Computed values

rev-vdW-DF2//r2SCAN+rVV10 gives the reaction SiH3Cl(g) → SiH3* + Cl* (dissociative adsorption; SiH3 goes to the Si rest atom and Cl to the Si adatom) at an adatom and the nearest rest atom (bare Si and bare Si) on clean Si(111)-2×2 with adatoms (1.54 nm² supercell) (remark: not checked against measurements) an energy change on reactant adsorption (adsorbed minus separated) of -0.40 eV and a ΔE_rxn (separated reactants → product) of -1.96 eV.
B2GP-PLYP-D3(BJ)//ωB97X-D3(BJ) predicts that the gas-phase dissociative electron attachment e⁻ + WOCl4(NHMe2) → WCl4(NHMe2)⁻ + O (remark: not checked against measurements) has a thermodynamic threshold (T = 0 K) of 4.16 eV.
HSE06 on r2SCAN geometries predicts that an H on metal at an O vacancy holding one H (charge +1) in amorphous In-Ga-Zn oxide (In:Ga:Zn = 1:1:4) (remark: such values missed their lab check, which had only other elements; a learned potential made the glass; some sites include a lasting rearrangement of the glass) has a ²H C_Q magnitude (mean of 12 sites) of 0.052 MHz, a min. absolute ²H QCC (C_Q, 12 sites) of 0.037 MHz, a magnitude of the ²H NQCC C_Q, highest of 12 sites of 0.098 MHz and a ²H C_Q magnitude std. dev. (1σ, 12 sites) of 0.017 MHz.
r2SCAN+rVV10//rev-vdW-DF2 gives SiClI* dissociation to SiI* + Cl* over the hexagonal MoSi₂(10-11) surface with Si termination (remark: not checked against measurements; the surface itself rearranges) an energy change of the surface reaction, each species adsorbed on its own of -0.52 eV.
PBEsol ΔSCF on r2SCAN+rVV10 geometries gives an N atom (bonded to 2 H, and to Si of the surface) of intact adsorbed NH2 on bare Pnma-NiSi(010) (shortest cell edge along b) (θ = 0.89 nm⁻²) (remark: its lab check passed, but had no case like this; the thin slab distorts; the surface is metastable, as it has a lower form) a N 1s core-level binding energy relative to EF (calibrated against one experimental peak) of 397.95 eV.
r2SCAN-D4/SMD//B3LYP-D4 predicts that SiF₃–OSi(OH)₃ + H2O (aqueous Si–O cleavage assisted by H₂SO₄, SiO₂ cluster model) (associative route in 1 M pre-associated etchant with 3 extra explicit solvent waters) (remark: this method missed its lab check) has a product-complex free energy at 25 °C, referenced to the free reactants of 30.1 kJ/mol.
rev-vdW-DF2 gives B in place of one Si atom in the top plane of the Si-terminated TaSi2(10-12) surface a B height above the topmost atoms of the clean surface of -0.70 Å, a B off-centering distance of 0.74 Å, a B–Si NN distance of 2.11 Å, a B–Ta NN distance of 2.35 Å, an atoms-in-molecules (AIM) charge of boron of -1.10 e and a maximum displacement of the host atoms of 0.10 Å.
r²SCAN gives the (110) APB in CdTe (F-43m) (offset in-plane from the ideal structure, free-hole density nh = 10×10²⁰/cm³) (remark: not checked against measurements) a planar fault energy of 740 mJ/m².